Simulation summary

MgZnO₂:W (space group Pmc2₁) with W substituting 12.5% of Zn, [W_Zn] = 2.6×10²¹ cm⁻³, ordered (non-random) alloy, ordered array of neutral dopants, undoped-host r2SCAN cell, site point group Cs, SOC off by TASK on r2SCAN geometries (remark: not checked against measurements; the host is distorted throughout the cell; another form is close in energy, and other methods may prefer it; the valence band edge is ill-defined) → calculated average energy above Ev of the dopant-induced gap band in the minority-spin channel 1.80 eV, calculated low-energy edge of the spin-minority impurity band (IB) in the forbidden gap, measured from the VB top 1.38 eV, calculated E_top − E_VBM of the minority-spin in-gap impurity band 1.98 eV, band filling of the minority-spin impurity states in the gap 100 %, W character of the minority-spin in-gap impurity band 2 %, weight on the first coordination shell of W of the minority-spin impurity band (IB) within the bandgap 2 %
AlP (F-43m) with Si on 3.12% of the P sites (7.6×10²⁰ cm⁻³), periodic array of neutral dopants, at the undoped r2SCAN lattice, site symmetry -43m, no spin-orbit coupling by LAK on r2SCAN geometries (remark: not checked against measurements; another form is close in energy, and other methods may prefer it; its carriers are neither clearly free nor bound; the valence band edge is ill-defined) → calculated average energy above Ev of the dopant-induced gap band in the minority-spin channel 0.21 eV, calculated low-energy edge of the spin-minority impurity band (IB) in the forbidden gap, measured from the VB top -0.05 eV, calculated E_top − E_VBM of the minority-spin in-gap impurity band 0.39 eV, band filling of the minority-spin impurity states in the gap 67 %, Si character of the minority-spin in-gap impurity band 24 %, weight on the first coordination shell of Si of the minority-spin impurity band (IB) within the bandgap 18 %
2H-MoS2 (P63/mmc) with Fe on 4.17% of the Mo sites (7.7×10²⁰ cm⁻³), bulk layered crystal, periodic array of neutral dopants, at the undoped r2SCAN+rVV10 lattice, site symmetry mm2, no spin-orbit coupling by r2SCAN on r2SCAN+rVV10 geometries (remark: not checked against measurements; another form is close in energy, and other methods may prefer it) → calculated average energy above Ev of the dopant-induced gap band in the minority-spin channel 0.84 eV, calculated low-energy edge of the spin-minority impurity band (IB) in the forbidden gap, measured from the VB top 0.49 eV, calculated E_top − E_VBM of the minority-spin in-gap impurity band 0.96 eV, band filling of the minority-spin impurity states in the gap 0.0 %, Fe character of the minority-spin in-gap impurity band 44 %, weight on the first coordination shell of Fe of the minority-spin impurity band (IB) within the bandgap 10 %
cubic BN (F-43m) with a 6.25% Ge fraction on the N sublattice (5.3×10²¹ cm⁻³), periodically repeated neutral impurity with -43m point symmetry, at the pure host's r2SCAN lattice constants, SOC not included by LAK on r2SCAN geometries (remark: not checked against measurements; another form is close in energy, and other methods may prefer it; its carriers are neither clearly free nor bound; the valence band edge is ill-defined) → calculated average energy above Ev of the dopant-induced gap band in the minority-spin channel 1.98 eV, calculated low-energy edge of the spin-minority impurity band (IB) in the forbidden gap, measured from the VB top 1.58 eV, calculated E_top − E_VBM of the minority-spin in-gap impurity band 2.53 eV, band filling of the minority-spin impurity states in the gap 67 %, Ge character of the minority-spin in-gap impurity band 35 %, weight on the first coordination shell of Ge of the minority-spin impurity band (IB) within the bandgap 30 %
O-doped GaAlAs₂ (P-4m2, 1.4×10²¹ cm⁻³, 6.25% of As sites substituted), ordered alloy, periodic array of neutral dopants, at the undoped r2SCAN lattice, site symmetry mm2, no spin-orbit coupling by r²SCAN (remark: not checked against measurements; another form is close in energy, and other methods may prefer it) → calculated average energy above Ev of the dopant-induced gap band in the minority-spin channel 1.48 eV, calculated low-energy edge of the spin-minority impurity band (IB) in the forbidden gap, measured from the VB top 0.95 eV, calculated E_top − E_VBM of the minority-spin in-gap impurity band 1.64 eV, band filling of the minority-spin impurity states in the gap 1 %, O character of the minority-spin in-gap impurity band 7 %, weight on the first coordination shell of O of the minority-spin impurity band (IB) within the bandgap 41 %
diamond (Fd-3m) with Ga on 0.781% of the C sites (1.4×10²¹ cm⁻³), periodic array of neutral dopants, at the undoped r2SCAN lattice, no spin-orbit coupling by r²SCAN (remark: not checked against measurements; its carriers are neither clearly free nor bound; the valence band edge is ill-defined) → calculated average energy above Ev of the dopant-induced gap band in the minority-spin channel 0.33 eV, calculated low-energy edge of the spin-minority impurity band (IB) in the forbidden gap, measured from the VB top 0.14 eV, calculated E_top − E_VBM of the minority-spin in-gap impurity band 0.60 eV, band filling of the minority-spin impurity states in the gap 62 %, Ga character of the minority-spin in-gap impurity band 20 %, weight on the first coordination shell of Ga of the minority-spin impurity band (IB) within the bandgap 29 %
InAlP2 (P-4m2) with Ge on 3.12% of the Al sites (3.4×10²⁰ cm⁻³), ordered alloy, periodic array of neutral dopants, at the undoped r2SCAN lattice, no spin-orbit coupling by TASK on r2SCAN geometries (remark: not checked against measurements) → calculated average energy above Ev of the dopant-induced gap band in the minority-spin channel 2.30 eV, calculated low-energy edge of the spin-minority impurity band (IB) in the forbidden gap, measured from the VB top 2.11 eV, calculated E_top − E_VBM of the minority-spin in-gap impurity band 2.37 eV, band filling of the minority-spin impurity states in the gap 1 %, Ge character of the minority-spin in-gap impurity band 30 %, weight on the first coordination shell of Ge of the minority-spin impurity band (IB) within the bandgap 43 %
cubic SiC (3C, F-43m) with 3.12% of the silicon atoms replaced by beryllium (1.5×10²¹ cm⁻³), periodically repeated neutral impurity with 3m point symmetry, at the pure host's r2SCAN lattice constants, SOC not included by r²SCAN (remark: not checked against measurements; another form is close in energy, and other methods may prefer it; its carriers are neither clearly free nor bound; the valence band edge is ill-defined) → calculated average energy above Ev of the dopant-induced gap band in the minority-spin channel 0.78 eV, calculated low-energy edge of the spin-minority impurity band (IB) in the forbidden gap, measured from the VB top 0.49 eV, calculated E_top − E_VBM of the minority-spin in-gap impurity band 0.96 eV, band filling of the minority-spin impurity states in the gap 0.0 %, Be character of the minority-spin in-gap impurity band 7 %, weight on the first coordination shell of Be of the minority-spin impurity band (IB) within the bandgap 47 %
AlAs (F-43m) with Ge on 1.56% of the As sites (3.4×10²⁰ cm⁻³), periodic array of neutral dopants, at the undoped r2SCAN lattice, no spin-orbit coupling by TASK on r2SCAN geometries (remark: not checked against measurements; its carriers are neither clearly free nor bound; the valence band edge is ill-defined) → calculated average energy above Ev of the dopant-induced gap band in the minority-spin channel 0.13 eV, calculated low-energy edge of the spin-minority impurity band (IB) in the forbidden gap, measured from the VB top 0.10 eV, calculated E_top − E_VBM of the minority-spin in-gap impurity band 0.20 eV, band filling of the minority-spin impurity states in the gap 56 %, Ge character of the minority-spin in-gap impurity band 21 %, weight on the first coordination shell of Ge of the minority-spin impurity band (IB) within the bandgap 10 %